Calculated properties

| Crystal | Space group | Case | Functional | Remark | Result | measured |
|---|---|---|---|---|---|---|
| Sn2Cd3Pt3 | No. 25 | biaxially strained by +2% in the (001) plane | PBE | - | longest Pt bond length in the first coordination shell 3.100 angstrom | - |
| PtBaO2 | No. 166 | - | PBEsol | - | N(E) within ~0.2 eV of EF 1.883 states/eV per atom; average band velocity magnitude at EF 1.266 10⁵ m/s | - |
| Ta5ZrN6 | No. 12 | - | PBEsol | - | N(E) within ~0.4 eV of EF 0.401 states/eV per atom | - |
| Ti2ZrHfSi4 | No. 6 | biaxially strained by +1.5% in the (010) plane | PBEsol | - | V/N 16 Å³/atom | - |
| ordered Ga0.25Al0.75N | No. 156 | biaxially strained by -1.5% in the (0001) plane | mBJ | - | me* 0.33 m_e | - |
| Zn4CdMgO6 | No. 146 | - | CHGNet 0.3.0 (machine-learned potential) | - | wavenumber of the lowest-lying optical phonon at the Brillouin zone centre (negative if imaginary) 72.30 1/cm | - |
| hexagonal GaS | - | initial symmetry P63/mmc | HSE06@PBE | - | computed E_gap 2.3 eV | band gap 2.53 eV |
| Hf2Se3S3 | - | sheet | r²SCAN | doubtful | CBM depth below vacuum 5.2 eV | - |
| L12 Ga3Sc | No. 221 | - | PBE | doubtful | average band velocity magnitude at EF 6.372 10⁵ m/s | - |
| Pt2Ni2SiGe3 | Pm | - | PET-OMat-S (machine-learned potential) | - | V/N 15 Å³/atom | - |
| ordered Ga0.5Al0.5P | No. 160 | biaxially strained by -1.2% in the (0001) plane | PBEsol | - | wavenumber of the lowest-lying optical phonon at the Brillouin zone centre (negative if imaginary) 67.94 1/cm; ε∞ (isotropic average) 9.368; long-wavelength index of refraction (isotropic average) 3.061; birefringence (ne − no) 0.006 | - |
| YGe2NbO8 | I-4 | - | MACE-MPA-0 (machine-learned potential) | - | formation energy from the elements -2.4 eV per atom | - |
| HfB2 | No. 191 | in the TiB2 lattice | PW91 | - | N(E) within ~0.2 eV of EF 0.093 states/eV per atom | - |
| SnSe | - | sheet | HSE06 | - | computed minimum direct energy gap 1.201 eV | - |
| NbTi2N3 | No. 71 | -0.75% axial strain in the [100] direction | PBE | - | longest Ti bond length in the first coordination shell 2.159 angstrom; strain averaged over the two transverse directions 0.214 % | - |
| Nb2Se5 | No. 25 | - | MACE-MPA-0 (machine-learned potential) | without LO-TO splitting | highest Γ-point phonon frequency 215 1/cm | - |
| Ge2SSe | - | sheet | PBEsol | - | computed E_gap 1.0 eV | - |
| BiKTe2 | No. 166 | biaxially strained by +0.8% in the (0001) plane | SevenNet-l3i5 (machine-learned potential) | - | energy difference ΔE with respect to the unstrained lattice 0.658 meV/atom; average in-plane stress (tensile positive) 0.346 GPa | - |
| Zn2EuPAs | No. 156 | +1.2% shear, axes [11-20] and [1-100] | SevenNet-0 (machine-learned potential) | - | energy difference ΔE with respect to the unstrained lattice 0.254 meV/atom; shear stress 0.322 GPa | - |
| Co2PtIrSi4 | Pm | on the lattice of Co2PtNiSi4 | PBEsol | - | N(E) within ~0.2 eV of EF 0.342 states/eV per atom | - |
| MoSTe | R3m | +1.5% biaxial strain in the (0001) plane | LDA | - | wavenumber of the lowest-lying optical phonon at the Brillouin zone centre (negative if imaginary) 164.1 1/cm | - |
| AlInPAs | No. 160 | - | PET-OMat-S (machine-learned potential) | - | formation energy from the elements -0.4 eV per atom | - |
| Rh3La | No. 166 | 6 GPa | PBE | - | computed E_gap 0.0 eV | Rh3La (CeNi3 type, P63/mmc) at ambient pressure: band gap 0 eV (a metal, no gap) |
| 3R-MoS2 | No. 160 | 1.5 GPa | PBE+D3(BJ) | - | wavenumber of the lowest-lying optical phonon at the Brillouin zone centre (negative if imaginary) 290.1 1/cm; ε∞ (isotropic average) 13.62 | MoS2 (2H, P63/mmc) at ambient pressure: electronic permittivity 15.2 (in the basal plane, 298 K, Lorentz oscillator reflectance fit) |